First-principles data

LDA predicts that monoclinic Bi2Sb6Se5STe6 in Pm has an energy of mixing from BiSb3Se3Te3 and BiSb3S3Te3 in the R3m structure of 3.218 meV/atom. r2SCAN+D4 predicts that monoclinic BiSb3SeS2Te3 in Cm (remark: doubtful: it includes the strain energy of another functional's geometry) has an energy of mixing from BiSb3Se3Te3 and BiSb3S3Te3 in the R3m structure of -0.849 meV/atom.